DFT results

a-SiO2 with 4.1 F atoms/nm², etch step (*O)2SiF2 + HF(g) + NH3(g) → (*O)SiF3 + *OH + NH3(g) (HF breaking the Si-O back bond, with NH3 as the proton's relay; once the site has reacted with 1 HF), at the silicon atom that originally has 1.56 and 1.57 Å Si-F bonds and 1.60 and 1.60 Å Si-O bonds, losing the 1.60 Å bond, 1.45 nm² per cell by transition-state theory on HSE06-D3(BJ)//r²SCAN+rVV10 with a ωB97M-V cluster correction (remark: r2SCAN+rVV10 missed its lab check on barriers; one patch of a glass that a learned potential made; one site of one small amorphous model; the products lie above the transition state; the surface is metastable, as it has a lower form) -> log₁₀(k / 1 s⁻¹), barrier crossing from an intermediate, T = 25 °C 9.1, log₁₀(k / 1 s⁻¹), barrier crossing from an intermediate, T = 250 °C 11.1, log₁₀(k / 1 s⁻¹), barrier crossing from an intermediate, T = 600 °C 12.2
otherwise H-terminated Ge(001)-(2×1), reaction F* + H* → HF(g) (recombinative desorption) at neighbouring atoms of two dimers in one row (Ge-F and Ge-H), 2.56 nm² supercell by transition-state theory on RPBE//r²SCAN+rVV10 (remark: r2SCAN+rVV10 missed its lab check on barriers) -> log10(k/s⁻¹) at 300 °C -1.0, log10(k/s⁻¹) at 400 °C 1.1, log10(k/s⁻¹) at 500 °C 2.7